| Formula | System | Theory | Remark | Hf Bader charge (ground state) [e] | Bader charge on Hf in the core-hole state, including the charge of the hole [e] |
|---|---|---|---|---|---|
| bare monoclinic HfO2(001) | surface Hf atom (bonded to 5 O, and to O of the adsorbate; 0.8 Å below the adsorbate-free surface's top heavy atom) beside intact adsorbed CO2, coverage 0.95 per nm² | r2SCAN on r2SCAN+rVV10 geometries | the surface is metastable, as it has a lower form | 2.64 | 2.77 |